Simulation summary

r²SCAN+rVV10 run on Zr-doped rutile TiO2 (1 Zr replacing Ti in 16 formula units), stress-free, space group Fmmm, the ideal rutile cell's axes a ≤ b (remark: this method missed its lab check; functionals disagree on whether it's polar; its symmetry isn't settled; undoped rutile TiO2 comes out much too soft) finished: soft-mode frequency along a = 16 cm-1, soft-mode frequency along b = 16 cm-1, soft-mode frequency along c = 23 cm-1, soft-mode share of the ionic permittivity along a = 0.77, soft-mode share of the ionic permittivity along b = 0.77, soft-mode share of the ionic permittivity along c = 0.87
r2SCAN meta-GGA run on fcc Cu Σ13 (431)[-111] symmetric tilt grain boundary containing Ru, one solute atom per 0.98 nm² (remark: not checked against measurements) finished: free-surface segregation energy from a substitutional site in bulk Cu (negative if bound) (solute left where the cleavage finds it) = 0.41 eV
r2SCAN meta-GGA run on polar orthorhombic Hf0.5Zr0.5O2 (space group 29) with a cation-site Ge fraction of 6.25%, (001) film at -2% biaxial strain, one quasi-random Hf15Zr15Ge2O64 cell, single domain, axis 1 the long one and 3 along the polarization as counted from fluorite (remark: not checked against measurements) finished: piezoelectric constant e33 = -1.05 C/m², piezoelectric constant e31 = -1.80 C/m², piezoelectric constant e32 = -1.90 C/m², piezoelectric constant e15 = -0.26 C/m², piezoelectric constant e24 = 0.84 C/m²
B2GP-PLYP-D3(BJ)//ωB97X-D3(BJ) run on dissociative electron attachment to gas-phase PtOF2 yielding PtOF⁻ + F (remark: not checked against measurements) finished: thermochemical threshold energy at 0 K = -1.17 eV
rev-vdW-DF2 run on H loss from C2H5* to give C2H4* and H* on the N-terminated (10-11) facet of epsilon-TaN finished: C-H distance in the transition state (breaking bond) = 1.52 Å, magnitude of the transition state's imaginary frequency (rigid slab) = 626 cm-1, net Bader charge on the adsorbate in the transition state = -0.48 e, zero-point correction to the forward barrier = -0.12 eV
rev-vdW-DF2//r²SCAN+rVV10 run on OH-terminated α-cristobalite SiO2(101), 4.9 single SiOH/nm², reaction O-SiMe2(NMe2)* + H2 → O-SiHMe2* + HNMe2 (co-reactant's ligand exchange; following O-H* + SiMe2(NMe2)2 → O-SiMe2(NMe2)* + HNMe2; the grafted Si is bonded to one O of the surface), 1.63 nm² cell (remark: r2SCAN+rVV10 missed its lab check on barriers) finished: activation barrier (from the adsorbed state) = 2.09 eV, transition-state energy (relative to the separated reactants) = 2.02 eV, reverse barrier (from the adsorbed products) = 1.25 eV
transition-state theory on ωB97M-V//r²SCAN+rVV10 run on otherwise clean Al0.5Ga0.5As(110), reaction CH3* + H* → CH4(g) (recombinative desorption) at two bonded surface atoms (Ga-CH3 and As-H), 1.36 nm² cell (remark: r2SCAN+rVV10 missed its lab check on barriers; a higher saddle may lie on the way; one random arrangement of the alloy) finished: log10 of the rate constant of crossing the barrier in s⁻¹ (400 °C) = -0.3, log10 of the rate constant of crossing the barrier in s⁻¹ (550 °C) = 2.1, log10 of the rate constant of crossing the barrier in s⁻¹ (700 °C) = 3.8
r²SCAN-D4//ωB97X-D3(BJ) run on gas-phase dissociative ionization e⁻ + WO2H(OiPr) → W(O)H(OiPr) + O⁺ + 2 e⁻ (remark: not checked against measurements) finished: thermochemical threshold energy at 0 K = 21.33 eV